DFT results

When Sr2AuO2I (space group R-3m) is calculated with PBEsol, the highest zone-centre vibration of the computed cell is 590.3 cm⁻¹.
We ran HSE06 on AgIn<sub>2</sub>LiS<sub>3</sub>Se (space group P1) and found that its highest zone-centre vibration of the computed cell is 339.7 cm⁻¹ and its energy of mixing from LiAgIn2S4 and LiAgIn2Se4 in the I-4 structure is 2.505 meV/atom.
When NbO<sub>6</sub>SbSr (space group P312) is calculated with r2SCAN, the highest zone-centre vibration of the computed cell is 716.2 cm⁻¹.
We ran r2SCAN on AlAs<sub>4</sub>Ga<sub>2</sub>In (space group I-4) and found that its highest zone-centre vibration of the computed cell is 343.9 cm⁻¹ and its energy of mixing from InGa3As4 and InAl3As4 in the I-42m structure is 1.751 meV/atom.
When Co2Ir2Sb4TeSe3 (space group P1) is calculated with HSE06, the highest zone-centre vibration of the computed cell is 294.4 cm⁻¹ and the energy of mixing from Ir4Sb4TeSe3 and Co4Sb4TeSe3 in the R3 structure is 4.109 meV/atom.
When spinel calcium indium sulfide is calculated with PBEsol, the highest zone-centre vibration of the computed cell is 341.0 cm⁻¹.
When Mn3HgTe4 (space group P1) (+1.5% uniaxial strain along [010]) is calculated with PBEsol, the highest zone-centre vibration of the computed cell is 204.8 cm⁻¹, the largest spin moment on one atom is 4.191 μB, the energy relative to the unstrained cell is 0.951 meV/atom and the uniaxial stress, positive in tension is 0.685 GPa.
We ran r2SCAN on AsO<sub>8</sub>VY<sub>2</sub> (space group I-4m2) and found that its highest zone-centre vibration of the computed cell is 913.5 cm⁻¹ and its energy of mixing from YVO4 and YAsO4 in the I41/amd structure is -0.228 meV/atom.